Calculated properties

| crystal | symmetry | theory | remark | total magnetic moment per atom [Bohr magnetons per atom] |
|---|---|---|---|---|
| Pb2ZrSn4F16 | C2/c | r2SCAN+rVV10 | - | 0.00 |
| La2Au2Cd | P4/mbm | r²SCAN | - | 0.00 |
| RuIrInSn3 | Pmm2 | r²SCAN | - | 0.00 |
| YHBr | R-3m | PBE | - | 0.00 |
| Li4(O2)F3 | R-3m | r²SCAN | the magnetic order is undecided | 0.11 |
| CrB-type zirconium monosilicide | - | r2SCAN+rVV10 | - | 0.00 |
| CsPt4Si4 | I4/m | r2SCAN+rVV10 | - | 0.00 |
| BaMg3Te | P-6m2 | PBEsol | - | 0.00 |
| Rh4H3 | Fd-3m | r²SCAN | - | 0.50 |
| rubidium tetrafluoroborate | I4_1/amd | r²SCAN | - | 0.00 |
| ordered InI0.5Br0.5 | Pmma | optB86b-vdW | - | 0.00 |
| HgTiO3 | R3c | r2SCAN+D4 | - | 0.00 |
| BaHgSn | P6_3mc | r2SCAN+rVV10 | - | 0.00 |
| strontium tetrafluoroborate | I4/m | r²SCAN | - | 0.00 |
| YRh3CdIn | P3m1 | r²SCAN | - | 0.00 |
| SrAgAu4 | F-43m | r²SCAN | - | 0.00 |
| cesium magnesium fluoride | P6_3/mmc | r²SCAN | - | 0.00 |
| Zr5Ge3B | P-1 | r²SCAN | - | 0.00 |
| RbNbMoO6 | P4_1 | r²SCAN | - | 0.00 |
| Li4Ge3Te6 | C2 | r2SCAN+rVV10 | - | 0.00 |
| Na(NH3)I | P2_1/m | r2SCAN+rVV10 | - | 0.00 |
| Ca13Mg8Te7O42 | R3 | r²SCAN | - | 0.00 |
| SrIn2 | P6_3/mmc | r²SCAN | - | 0.00 |
| Ag3CuS2 | Pmmn | r²SCAN | - | 0.00 |